Computed values

crystal; symmetry; case; method; calculated band gap E_g [eV]
SrGeF6; Fm-3m, no. 225; -2.4% biaxial strain in the (111) plane; DD-r²SCANH+SOC; 13.45